BaSb$_2$O$_6$ (No. 162), gap: HSE06, wavelength: 589, thickness: 500 by r²SCAN with independent particles and HSE06's gap, where absorption reaches 1 per μm (remark: by direct transitions alone, 0.50 eV above the indirect gap) => photon energy at which absorption reaches 1 per μm 5.43 eV
NiPt8 (I4/mmm) by r²SCAN => density 20.03 g/cm³, energy above competing phases -1 meV/atom, cohesive energy 5.61 eV/atom, states at Fermi level 1.03 per eV per atom
AlGePo (No. 164) by G0W0 from r²SCAN => computed band gap by G0W0 1.08 eV
ordered MgSn$_{0.5}$Ge$_{0.5}$P$_2$ (No. 82), face: (1 1 0) by a search for surface states (r²SCAN) => computed part of the gap that surface states fill 0.65 eV, computed reach of filled surface states into the gap 0.00 eV, computed reach of empty surface states into the gap 0.65 eV
Pd4Te3Br4 (P-1) by HSE06+D3 => volume 25.4 Å³/atom
CoTeO$_4$ (No. 14) by r²SCAN => shear modulus 89 GPa, Young's modulus 226 GPa
CoTaTe$_3$ (No. 11) by r²SCAN+rVV10 (remark: the magnetic order is undecided) => magnetic moment 0.00 μB/atom
Sb$_8$Te$_3$ (No. 166) by vdW-DF3-opt2 => density 6.45 g/cm³, energy above competing phases 6 meV/atom, states at Fermi level 0.07 per eV per atom
GaSb$_3$O$_6$ (No. 36) by HSE => computed band gap 4.07 eV
GdCo2Ni2B (Cmm2) by r²SCAN (remark: the magnetic order is undecided) => largest atomic moment 7.16 μB, magnetisation 0.79 T, size of the spin polarisation at Fermi level 63 %, lead of parallel spins over the best other order -35 meV per magnetic atom
La$_{15}$Ni$_{20}$HP$_{20}$O$_{10}$ (No. 79), spin polarisation off by r²SCAN => volume 16.1 Å³/atom
Sc$_2$MoO$_6$ (No. 136) by the study of doping limits (r²SCAN, against HSE06's band edges) => n-type doping limit below the conduction-band bottom 0.16 eV, p-type doping limit above the valence-band top 1.80 eV
Li$_3$Cu$_6$Al (No. 11) by GGA-PBEsol => bulk modulus 84 GPa
RbBO2 (R-3c), (10-11) surface by r²SCAN => surface energy 0.29 J/m2
VFe4Co (P4/mmm), (213) surface by r²SCAN => surface energy 2.80 J/m2
LiPb$_2$NiO$_6$ (No. 1), neutral missing oxygen atom (v$_{O}$), in the oxygen-rich limit by r²SCAN => formation energy 1.60 eV
Ga$_3$AsS$_3$ (No. 8) by r²SCAN+rVV10 => magnetic moment 0.00 μB/atom
trigonal V$_6$C$_5$, dilute Sn solute by r²SCAN => heat of solution of Sn 4.72 eV, heat of solution of Sn at saturation 4.72 eV, change of volume by one atom of Sn 6.4 Å³
In$_2$BiSe (No. 164) by HSE (remark: without spin-orbit coupling) => computed band gap 0.00 eV
SrCoRuO$_5$ (No. 15) by r²SCAN => density 5.30 g/cm³, energy above competing phases 41 meV/atom, cohesive energy 5.12 eV/atom
Pd$_5$PtSi(102) surface (No. 123) by r²SCAN => surface energy 1.76 J/m2
Ba7Ir6O19 (C2/m) by HSE => computed least direct gap 1.11 eV
Ba$_3$SbBO$_3$ (No. 194) by r²SCAN => volume 24.8 Å³/atom
BaAg$_2$Zn$_3$ (No. 191) by r²SCAN => volume 21.1 Å³/atom